rVV10 run on trigonal In₂Ga₂SSe₃ (space group P3m1), Cl at the Se position (Cl_Se) (site 4 of 6), 4.17% Cl doping finished: calculated E_gap (HOMO-LUMO) = 0.000 eV
PBEsol run on monoclinic YWN₃ (space group Pm), Si at the N position (Si_N) (site 2 of 3), 1 of 21 replaced finished: calculated E_gap (HOMO-LUMO) = 0.000 eV